First-principles data

1. monoclinic Ca2Cs7H11 (100) surface [C2/m, No. 12]: r²SCAN+rVV10 E_surf 0.27 J/m2
2. orthorhombic CuN2O6 [Pmc2_1, No. 26]: r²SCAN+U+rVV10 shear elastic modulus 8 GPa, Young's modulus of elasticity 21 GPa
3. orthorhombic Ba3O2Te (010) surface [Immm, No. 71]: r2SCAN r2SCAN-calculated energy of nondissociative adsorption of H2 -0.11 eV
4. trigonal ordered Ta0.8Nb0.2C [P-3m1, No. 164]: r2SCAN E_f -0.68 eV/atom